DFT results

crystal  space group  method  remark  heat of formation [eV per atom]  experimental value
tetragonal Zr<sub>4</sub>CuIn<sub>3</sub>  #123  r2SCAN+SOC  -  -0.36  -
cubic Ba<sub>3</sub>TiO<sub>5</sub>  #215  MACE-MPA-0 (machine-learned potential)  -  -2.99  -
tetragonal Al<sub>4</sub>BP<sub>5</sub>  #119  PET-OMAD-S (machine-learned potential)  -  -0.40  -
rhombohedral TiSiC<sub>2</sub>  #160  DFT (r2SCAN)  -  -0.23  -
orthorhombic CuAsSe  #60  hybrid DFT (HSE06)  doubtful: it includes the strain energy of another functional's geometry  -0.22  -
rhombohedral Sn<sub>3</sub>GePb<sub>10</sub>  #160  DFT (LDA)  -  0.26  -
cubic NaSrHfNbO<sub>6</sub>  #216  SevenNet-l3i5+D3(BJ) (machine-learned potential)  -  -2.95  -
rhombohedral PbTl<sub>2</sub>Se<sub>2</sub>O<sub>8</sub>  #166  DFT (r2SCAN)  -  -0.98  -
rhombohedral InGaZnO<sub>4</sub> (IGZO)  #160  DFT (r2SCAN)  -  -1.91  -
rhombohedral KN<sub>3</sub> (potassium azide)  #166  RPA@r2SCAN  doubtful: it includes the strain energy of another functional's geometry  -0.01  KN3 (I4/mcm): formation enthalpy = -0.33 kcal/mol
Sn3Si2  Imma  AM05  -  0.14  -
tetragonal Eu<sub>2</sub>STe  #123  MACE-MPA-0 (machine-learned potential)  -  -1.81  -
orthorhombic K<sub>2</sub>PdS<sub>2</sub>  #71  hybrid DFT (HSE06)  doubtful: it includes the strain energy of another functional's geometry  -1.04  -
orthorhombic Ti<sub>2</sub>VMoS<sub>8</sub>  #25  r2SCAN+rVV10  -  -1.22  -
monoclinic Hf<sub>2</sub>TiSe<sub>6</sub>  #12  SOGGA  doubtful: it includes the strain energy of another functional's geometry  -1.21  -
tetragonal VRh<sub>6</sub>In  #123  DFT-PBEsol  -  -0.29  -